When Cu3TaS3Te [R3m] (+3.38% shear strain between [0001] and [1-100]) is calculated with PET-MAD-S 1.6 (machine-learned potential), the lowest optical phonon frequency at Γ (imaginary shown as negative) is 71.86 cm-1.
When Ta4W [R-3m, #166] is calculated with r2SCAN meta-GGA (remark: without LO-TO splitting), the ω_max(Γ) is 174 cm-1.
We ran TM on Sn3PbCl8 [Cm, #8] (remark: doubtful: it includes the strain energy of another functional's geometry) and found that its formation enthalpy is -1.14 eV/atom.
We ran HISS on EuNiZnAl2 [I4mm, #107] and found that its cell volume per atom is 19.0 Å^3/atom.
We ran DFT (PBEsol) on SrMg4O5 [C2/m, #12] and found that its average high-frequency dielectric constant is 3.534 and its long-wavelength refractive index n_∞ averaged over polarisation directions is 1.880.
We ran DFT (PBEsol) on Pd2CuZn5 [I4/mmm] and found that its cell volume per atom is 13.4 Å^3/atom.
We ran r2SCAN meta-GGA on ordered SrZr0.5Ti0.5O3 [C2/m, #12] (+1.6% biaxial (001) strain at constant perpendicular cell length) and found that its mean NN distance is 2.114 Å, its minimum first-shell coordination distance d_min of Sr is 2.572 Å and its distance from strontium to the furthest atom in its first coordination sphere is 2.701 Å.
When Ba2SrIn [P4mm, #99] is calculated with DFT (PBEsol), the resistivity ρ at 300 K is 84.0 μΩ cm.
We ran r2SCAN meta-GGA on HfTiGe4 [Amm2] and found that its unit cell dimension a is 3.710 Å, its cell parameter along the b axis is 3.723 Å, its c-axis length is 14.73 Å, its volumetric mass density is 8.435 g/cm3, its mean NN distance is 2.636 Å and its minimum first-shell coordination distance d_min of Ti is 2.697 Å.
When Mg2HgZn3Se6 [P3m1, #156] is calculated with TASK, the orientationally averaged effective hole mass (harmonic average) is 0.486 m₀.
When CsKZrF6 [P312, #149] (-4.5% biaxial (10-10) strain at constant perpendicular cell length) is calculated with HSE06 hybrid DFT, the calculated direct gap E_g,dir is 9.078 eV.
When CdHgZn2Se4 [Amm2] is calculated with DFT (PBEsol), the formation enthalpy is -0.51 eV/atom.